Computed values

1. CaBeC (P4/nmm): r²SCAN+rVV10 mass density 2.37 g/cm3, energy of cohesion 4.73 eV per atom, total density of states (TDOS) at E_F 0.266 per eV per atom
2. α-ZrNI (Pmmn): r²SCAN, of the electrons alone, at long wavelengths birefringence magnitude 0.491, refractive index 2.438
3. ThLi2Br6 (P-31m): r²SCAN+rVV10 E_f -1.83 eV per atom
4. VBi2LiO6 (R3): DFT (r2SCAN) E_f -1.89 eV per atom
5. Bi2LuO4Cl (P4/mmm): DFT (r2SCAN) mass density 8.72 g/cm3, decomposition energy ΔE_d (compound minus competing phases) -66 meV per atom, energy of cohesion 4.87 eV per atom
6. Zr2LaKO6 (Cm): DFT (r2SCAN) total magnetic moment per atom 0.00 μB/atom
7. Ti2CN (R-3m): DFT (r2SCAN) logarithmic average phonon frequency ω_log in r2SCAN 42.9 meV, intrinsic London penetration depth calculated with r²SCAN 38 nm, r2SCAN superconducting coherence length in the clean limit 321 nm, Fermi-surface variation of the superconducting energy gap Δ calculated with r2SCAN 56 %, twice the first moment of the Eliashberg function α²F(ω) in r2SCAN 1208 meV²
8. IrBrCl2 (C2/m): r²SCAN+rVV10 E_f -0.64 eV per atom
9. GaOBr (gallium oxide bromide) (Pmmn): DFT (r2SCAN) E_f -1.51 eV per atom
10. Zn2SeCl2 (C2): r²SCAN+rVV10 (remark: or more) maximum eigenvalue of the hole effective-mass tensor 50 m0
11. YSr2H7 (P3m1): rev-vdW-DF2 cell volume per atom 12.9 A^3/atom
12. chalcopyrite magnesium silicon diphosphide (I-42d): DFT (r2SCAN) mass density 2.28 g/cm3 [observed: density = 2.296 g/cm³ (chalcopyrite, X-ray)]
13. SiAsH (P3m1): DFT (r2SCAN) E_f -0.05 eV per atom
14. NiK2Te (Cmcm): r²SCAN, of the electrons alone, at long wavelengths birefringence magnitude 2.217, refractive index 3.307
15. Sn2Cs2O3 (Pmmn): r²SCAN+rVV10 total magnetic moment per atom 0.00 μB/atom
16. Cs2GeCl4 (Fmm2): r²SCAN+rVV10 static dielectric constant 11.7
17. BeC2N2 (P-43m): DFT (r2SCAN) cell volume per atom 15.2 A^3/atom
18. RhTbSi3 (I4mm): PBEsol, quasi-harmonic to first order average α_L (PBEsol, 300–1000 K) 9.9 ppm/°C, average linear thermal expansion coefficient at room temperature (PBEsol) 9.1 ppm/°C, thermodynamic Gruneisen parameter γ_th from PBEsol at room temperature 1.60, α_V B_T (300 K, PBEsol) 3.57 MPa/K
19. ZnLi2SiTe4 (I-42m): r²SCAN+rVV10 (remark: without LO-TO splitting) highest optical phonon frequency at Γ 386 cm^-1
20. Mo6NH2 (P-31m): the learned potential PET-MAD, at its own relaxed structure and not DFT's equilibrium volume predicted by a machine-learned interatomic potential 11.67 A^3/atom, MLIP formation energy (MLIP-relaxed structures) -0.033 eV per atom, MLIP energy above competing phases (MLIP-relaxed structures) 111 meV per atom
21. AuNa2P (Cmcm): DFT (r2SCAN) static dielectric constant 23.9
22. CsBO3H2 (Cmm2): DFT (r2SCAN) total magnetic moment per atom 0.00 μB/atom
23. NaBiF6 (sodium hexafluorobismuthate) (R-3): r²SCAN+rVV10 total magnetic moment per atom 0.00 μB/atom
24. NaAgAl (Cmcm): DFT (PBEsol) line resistivity at 8 nm linewidth and 300 K (square cross-section) 14.7 μΩ·cm
25. PdSe2 (palladium diselenide) (Pnnm): anisotropic Eliashberg theory in PBEsol T_c obtained by solving the anisotropic Eliashberg equations 5.1 K
26. Na3Ir4As4 (I-43m): DFT (PBEsol) line resistivity at 8 nm linewidth and 300 K (square cross-section) 76.4 μΩ·cm
27. LiAgMgTe2 (Pmc21): r²SCAN+rVV10 E_f -0.72 eV per atom
28. TlRbTe2O6 (R3m): r²SCAN+rVV10 E_f -1.14 eV per atom
29. GaYS3 (R3m): r²SCAN+rVV10 mass density 3.65 g/cm3, decomposition energy ΔE_d (compound minus competing phases) 93 meV per atom, energy of cohesion 4.86 eV per atom
30. Bi2Ba4O (I4/mmm): r²SCAN+rVV10 mass density 6.33 g/cm3, decomposition energy ΔE_d (compound minus competing phases) -60 meV per atom, energy of cohesion 4.13 eV per atom
31. thiospinel copper cobalt sulfide: phonons alone in r²SCAN, at 300 K electron MFP at room temperature from r²SCAN 2.4 nm
32. La4Ge3S12 (R3c): hybrid DFT (HSE06) calculated minimum direct band gap 3.06 eV